Computed values

crystal; case; functional; remark; work function φ [eV]
VS2 (vanadium disulfide); ultrathin sheet; DFT (PBEsol); -; 5.50
TiSe2 (titanium diselenide); ultrathin sheet; DFT (PBE); -; 5.35
Pt2Se3Te; ultrathin sheet; DFT-LDA; doubtful; 5.19
TiSSe; ultrathin sheet, +2.4% biaxial strain in its plane; DFT-LDA; doubtful; 5.62